Simulation summary

Task: estimate the PBEsol result for polar orthorhombic (Pca21) Hf0.5Zr0.5O2 ((111) film, +1% biaxial strain, Hf16Zr16O64 SQS cell, homogeneous polarization switching via the tetragonal phase) (remark: not checked against measurements).
Answer: switching barrier 55.0 meV per formula unit and spontaneous polarization (half the charge switched along c) 52.1 μC/cm²

Q: What does r2SCAN ΔSCF on r2SCAN+rVV10 geometries give for an Al atom (bonded to 2 H and N, and to O of the surface) of intact adsorbed AlH3(NMe3) on Ru(0001), with a quarter layer of O in hcp hollows (2×2) (coverage 0.99 per nm²) (remark: its lab check passed, but had no case like this; its calibration, in a metal, may not carry over; at best metastable, as a reacted form is lower)?
A: The core-level Al 2p3/2 binding energy (from the Fermi level, calibrated to one measured line) is 72.93 eV.

Task: estimate the r2SCAN-D4/SMD//B3LYP-D4 with no outer waters and a literature proton hydration energy result for the aqueous equilibrium [B(HO2)(OH)3]⁻ ⇌ [B(O2)(OH)3]²⁻ + H⁺ (ligand, in any protonation state: peroxide) (remark: the same calculation in ωB97M-V/SMD missed its lab check; the method's mean absolute error on like measurements is 4.0 log units).
Answer: pKa at 25 °C 24.3

Task: estimate the r2SCAN with semicore states result for an O atom (bonded to 4 In at 2.14 to 2.27 Å) in amorphous In-Ga-Zn-O (In:Ga:Zn = 5:1:3) (pristine, quenched model 3) (remark: such values missed their lab check; a learned potential made the glass).
Answer: quadrupole coupling C_Q of ¹⁷O 0.52 MHz

Task: estimate the r2SCAN result for interstitial H in amorphous In-Ga-Zn-O with an In:Ga:Zn atomic ratio of 5:1:6 (charge state -1, H bonded to two Zn atoms (1.60 and 1.72 Å), closest O 2.66 Å away from H) (remark: a learned potential made the glass; this method's wavenumbers just missed their lab check).
Answer: highest harmonic wavenumber of H 1697 cm-1 and Bader charge of H -0.42 e

Q: What does ωB97X-D3(BJ) give for gaseous Sb(SiH3)⁺ (doublet, cation of: (silyl)antimony)?
A: The Hirshfeld charge on the Sb atom is 0.74 e, the Hirshfeld charge on the silyl ligand is 0.26 e, the Hirshfeld spin population on the Sb atom is 0.93 and the Hirshfeld spin population on the silyl ligand is 0.07.

Q: What does PW6B95-D3(BJ)//ωB97X-D3(BJ) (ωB97X-V for some structures) give for the gas-phase protolysis Ni(tmeda)Cl2 + HCOOH → Ni(tmeda)(HCOO)Cl + HCl (tmeda: tetramethylethylenediamine) (remark: the same calculation in ωB97M-V missed its lab check on transition metals' reaction enthalpies)?
A: The reaction enthalpy at 298 K is 20.0 kJ/mol.

Task: estimate the r2SCAN on r2SCAN+rVV10 geometries result for an N atom (in AlClH2N; bonded to 2 H and Al; accepting 2 H bonds from N, donating an H bond to N) of the adsorbed product of the step N-AlMeCl* + NH3 → N-AlCl(NH2)* + CH4 (earlier: AlMe2Cl monomer binds at N-H and loses Me as CH4) on AlN(10-10) with 1 ML of NH2 on Al and 1 ML of H on N (1 ML = one per top-layer atom of that element) (adsorbed at a surface density of 1.08 × 10¹⁴ per cm²) (remark: the product may have lower forms).
Answer: Bader charge of N (ground state) -1.63 e, Bader charge of N (with the core hole, counting its charge) -1.41 e and adsorbate's gain of Bader electrons with the core hole (which overstates the charge transfer) 0.20

Q: What does CCSD(T)//ωB97X-D3(BJ) give for the gas-phase DEA reaction SbF2Br + e⁻ → SbFBr + F⁻ (remark: not checked against measurements)?
A: The thermochemical threshold energy at 0 K is 1.48 eV.

Task: estimate the r2SCAN result for B20 CoSi(111)-Si surface, clean and flat (as-cut spacing of 0.24 Å from the top layer to the (Co) layer below, primitive surface cell) (remark: not checked against measurements; leaves out conduction by topological surface states; a lower electronic state was found but not used).
Answer: fraction of electrons reflected into another band 0.32

Q: What does HSE06 on r2SCAN geometries give for an O atom (bonded to 1 In, 1 Ga and 2 Zn; 3.55 Å from the defect) at interstitial H (charge -1; as H on metal; nearest metals Ga at 1.6 Å, Ga at 2.6 Å, In at 2.7 Å, Zn at 2.9 Å and Ga at 3.0 Å) in amorphous-phase InGaZnO4 (remark: such values missed their lab check; a learned potential made the glass; usually not the lowest form at this charge)?
A: The quadrupole coupling C_Q of ¹⁷O is 3.85 MHz.

Q: What does r2SCAN + a Boltzmann size-effect model give for L12 ScGa3 (Pm-3m) (single-crystalline, (110) top surface, I ∥ [001], specularity parameter p = 0 at all surfaces) (remark: not checked against measurements; its bulk resistivity comes from a calculation that missed its lab check)?
A: The square-wire resistivity at 295 K (5 nm wide) is 33.0 μΩ cm, the square-wire resistivity at 295 K (10 nm wide) is 22.7 μΩ cm and the square-wire resistivity at 295 K (20 nm wide) is 17.4 μΩ cm.

Q: What does PBEsol give for Li2AgGe (R-3m) (r2SCAN structure)?
A: The product ρλ of resistivity and mean free path (constant mean free path, along a) is 17.0 ×10⁻¹⁶ Ω m², the product ρλ of resistivity and mean free path (constant mean free path, along c) is 66.2 ×10⁻¹⁶ Ω m² and the product ρλ of resistivity and mean free path (constant mean free path, from the conductivity's mean over directions) is 22.6 ×10⁻¹⁶ Ω m².

Task: estimate the r2SCAN on HSE06 geometries result for the P_Si–O_N complex in β-Si3N4 (net charge +1, electron spin 1/2, host N site with 3 bonds to Si averaging 1.73 Å, symmetry close to Cs) (remark: this charge is never the stable one).
Answer: net spin on all the N atoms 0.45 electrons, net spin on all the O atoms 0.00 electrons, net spin on all the P atoms 0.53 electrons and net spin on all the Si atoms 0.03 electrons

Task: estimate the rev-vdW-DF2 result for *MoO(OH) + *H → *MoO + *H2O on Mo(110) (remark: this method missed its lab check; the saddle is only one stage's, and another may be higher; DFT didn't follow the whole path).
Answer: activation barrier from the separately adsorbed reactants 1.88 eV

Task: estimate the r2SCAN result for Zn at the Cu(111)/TaN(0001) coincidence interface with Ta-terminated WC-type TaN (most open Cu site substituted (one solute per 0.66 nm²), 4:3 commensurate cells, misorientation 30°, TaN strains -0.6% and -0.6%) (remark: not checked against measurements; an idealized interface, with no sites tried inside the TaN).
Answer: segregation energy from a substitutional site in bulk Cu (negative if bound) 0.06 eV

Q: What does rev-vdW-DF2 give for the band of the N-N stretch of NH2 bonded to Hf and N (mixed with the wag of NH2 bonded to Hf and N; one mode per cell) at the reacting site after the step O-HfCl3* + N2H4 → O-HfCl2(NHNH2)* + HCl (earlier: HfCl4 binds at O-H and loses Cl as HCl) on hydroxylated (101) face of α-cristobalite SiO2 with 4.9 OH nm⁻² present as single silanols (A_cell = 1.6 nm²) (remark: the product may have lower forms)?
A: The mean length of the stretching bonds is 1.449 Å.

Q: What does r2SCAN give for one F atom replacing one O atom in amorphous In-Zn oxide (In:Zn atomic ratio 1:3) (first shell of the O site before the defect is introduced: Zn at 2.02 Å, In at 2.11, 2.11 and 2.45 Å) (remark: a learned potential made the glass; not checked against measurements; one site in one model)?
A: The reaction energy of filling the O vacancy (negative if favourable) (from ½F2, charge 0 when empty and +1 when filled, Fermi level at the conduction band minimum) is -5.04 eV and the reaction energy of filling the O vacancy (negative if favourable) (from ½F2, charge +2 when empty and +1 when filled, Fermi level at the conduction band minimum) is -3.76 eV.

Task: estimate the r2SCAN + a wind-force scattering model result for the jump of one host Ti atom into a neighboring Ti vacancy in Ti5Si3 (P6_3/mcm) (migration path within the Ti 4d sublattice, length 2.56 Å, fractional vector [0, 0, 0.5]) (remark: this method missed its lab check; may be far off, as the crystal has few carriers; not relaxed in its magnetic state; its sign is often wrong in transition metals).
Answer: electron-wind coefficient K, the wind's effective charge times the resistivity (negative if pushed along the electron flow) (current along the jump) -360 μΩ cm

Task: estimate the ωB97M-V//ωB97X-D3(BJ) result for the gas-phase dissociation Si(O)MeF⁻ → SiOF + CH3⁻ (remark: not checked against measurements).
Answer: dissociation energy at 0 K 4.45 eV

Q: What does r2SCAN ΔSCF on HSE06 geometries give for a Si atom (bonded to 3 O at 1.63 to 1.68 Å and 1 Si at 2.58 Å; 1.4 Å from the defect's centre; 2.0 Å into the amorphous SiO2 from the interface) at an O vacancy (charge 0; 3.1 Å into the amorphous SiO2 from the interface) in a stack of HfO2 on SiO2 (both amorphous) (remark: atoms' shifts narrowly missed their lab check; one small model of the interface; the frozen core made Si's shifts 12% too large in test molecules)?
A: The core-level Si 2p binding-energy shift (relative to the mean line inside the amorphous SiO2 without the defect) is -0.42 eV.

Task: estimate the r2SCAN result for Cu_Ru substitution at the Σ3 (111)[1-10] STGB in CsCl-type RuAl (boundary loaded with 3.24 solute atoms per nm²) (remark: the solute's site lies off the boundary plane).
Answer: shortest Cu-Ru distance 2.45 Å, shortest Cu-Al distance 2.47 Å, Bader charge of the Cu solute -0.97 e and expansion normal to the boundary, relative to the clean one -0.02 Å

Task: estimate the r2SCAN+rVV10 result for the etch step *Zr + *OH + HF(g) → *Zr-F + H2O(g) (HF turning OH into H2O) on OH-covered m-ZrO2(-111) with 4.5 nm⁻² bridge-bonded OH (A = 1.33 nm² per surface cell) (remark: not checked against measurements).
Answer: adsorption energy before reaction (negative if bound) -0.98 eV, reaction energy (from the separated reactants to the separated products) -0.51 eV, reaction energy (from the separated reactants to the adsorbed products, before desorption) -1.77 eV and desorption energy of the gaseous product 1.27 eV

Task: estimate the rev-vdW-DF2 result for *BH3 + *Cl → *BH2 + *HCl on Rh(111) (remark: this method missed its lab check; probably too high; only an estimate, as no saddle converged).
Answer: activation barrier from the separately adsorbed reactants 1.58 eV

Task: estimate the harmonic transition-state theory on optB88-vdW//rev-vdW-DF2 result for CH2NH* dissociation to CH2* + NH* on CoSi2(111)-Si (remark: the same calculation in rev-vdW-DF2 missed its lab check on barriers; the barrier may be too low, as DFT didn't follow the whole path).
Answer: log10 of the forward rate constant in s⁻¹ (200 °C) 2.4, log10 of the forward rate constant in s⁻¹ (300 °C) 4.4, log10 of the forward rate constant in s⁻¹ (400 °C) 5.7, log10 of the backward rate constant in s⁻¹ (300 °C, per site at unit coverages) 5.6 and log10 of the reaction probability per collision from the gas (300 °C) -0.5

Task: estimate the rev-vdW-DF2//r2SCAN+rVV10 result for a neutral Ge atom on Si's site in H-terminated Si(110) (lateral cell area of 1.25 nm²) (remark: r2SCAN+rVV10 missed its lab check).
Answer: segregation energy from the sixth atomic layer to the top atomic layer (negative if favourable) 0.11 eV, segregation energy from the sixth atomic layer to the second atomic layer (negative if favourable) -0.01 eV, segregation energy from the sixth atomic layer to the third atomic layer (negative if favourable) 0.00 eV and segregation energy from the sixth atomic layer to the fourth atomic layer (negative if favourable) 0.00 eV

Q: What does r2SCAN give for an In atom (with a share of the trapped electrons; neighbours O at 2.08, 2.13 and 2.13 Å; nearest metal In at 2.71 Å; 3.49 Å from the defect) at interstitial H (charge -1; as a hydroxyl; nearest metals Zn at 2.2 Å, In at 2.6 Å, Zn at 2.9 Å, In at 3.1 Å and In at 3.1 Å) in amorphous In-Zn oxide (In:Zn = 2:1) (remark: not checked against measurements; a learned potential made the glass; the structure isn't a minimum in HSE06; it may ionize in a larger cell; metals trap two of the electrons, and in HSE06 such forms are almost never as stable as charge +1; includes a lasting rearrangement of the glass; without the cell's charged background, about 0.2 eV higher per unit of positive charge; with the core hole its sign may differ)?
A: The initial-state In 1s binding-energy shift (relative to its element's mean in the defect-free film) is 0.49 eV and the initial-state In 1s binding-energy shift (relative to the same atom without the defect) is 0.00 eV.

Task: estimate the RPBE//rev-vdW-DF2 result for the reaction MoI4* + SiCl3* → MoI3* + SiCl3I* on the Si-terminated tetragonal MoSi2(112) surface (remark: the surface itself rearranges; only an estimate, as no saddle converged).
Answer: activation barrier from the separately adsorbed reactants 1.55 eV

Q: What does RPBE on rescaled r2SCAN geometries give for a free-standing 0.63 nm diameter [100] nanowire of ZrN (Fm-3m) (12 atoms per unit cell, composition Zr6N6) (remark: this method missed its lab check on elements' work functions)?
A: The work function is 2.44 eV.

Q: What does r2SCAN give for an O vacancy in amorphous Ga-Zn oxide (Ga:Zn = 1:2) (remark: a learned potential made the glass; not checked against measurements; the RPA puts such levels lower in energy)?
A: The standard deviation over samples of the transition level (+2/0, between each charge's most stable site) is 0.17 eV.

Task: estimate the RPBE//rev-vdW-DF2 result for scission of surface-bound CH3N(C)CH into surface-bound CH3NC and CH on Ni(111).
Answer: activation barrier from the adsorbed reactant 0.44 eV

Task: estimate the rev-vdW-DF2 result for a 4-layer stack of MoSe2 in AbA BcB CbC AcA stacking (sites lettered from the bottom, anions in capitals) (remark: not checked against measurements).
Answer: lattice constant (fixed at the lone layer's) 3.294 Å, interlayer binding energy (per interface) 22.74 meV/Å², electrostatic potential step (vacuum above minus below) 0.0 mV and out-of-plane 2D polarization (positive upward) 0.000 pC/m